Computed values

- double perovskite Ba2CoMoO6: DFT-LDA net spin moment 0.30 μB per atom
- Eu-Co-Al compound Eu8CoAl3 (P63mc): PBE+U net spin moment 4.88 μB per atom
- spinel cadmium chromite (Fd-3m), magnetic ordering: ferromagnetic: DFT (PBE) net spin moment 0.86 μB per atom
- rutile NiF2 (P42/mnm): HSE06 hybrid DFT net spin moment 0.00 μB per atom
- cesium cobalt bromide (Cs3CoBr5) (I4/mcm): PBE+U net spin moment 0.33 μB per atom
- Pd-Fe compound PdFe2 (P63/mmc): WC net spin moment 1.96 μB per atom
- HgCr2S4 (Fd-3m): LDA (VWN) net spin moment 0.85 μB per atom; vs experiment: saturation moment per atom 0.78 μB (spinel, in a saturating field, metamagnetic, spiral order in zero field)
- CrOCl (chromium(III) oxychloride), sheet: BLYP net spin moment 1.00 μB per atom
- β-cesium chromium trichloride: DFT (PBE) (remark: not the ground state) net spin moment 0.80 μB per atom
- Li4Co3OF8 (Cm), +2% biaxial strain in the (100) plane: r2SCAN+rVV10 net spin moment 0.56 μB per atom
- CrVO4-type ferric phosphate, magnetic ordering: ferromagnetic: DFT (PBEsol) net spin moment 0.81 μB per atom
- lithium iron sulfide (LiFeS2) (P-3m1), shear strain of +5.4% between the [0001] and [1-100] directions: DFT-LDA net spin moment 0.24 μB per atom